Formula, Space group, Functional, Result
Be3Co2Lu, P6/mmm, r2SCAN, site magnetic moment (max.) 1.01 Bohr magnetons; volume magnetization μ0M 0.00 T; magnitude of the spin polarisation P at the Fermi energy 0.0 %; E(lowest non-FM order) − E(FM) -16 meV per magnetic atom
Ba3H2I4, P21/m, r²SCAN+rVV10, formation energy per atom -1.6 eV/atom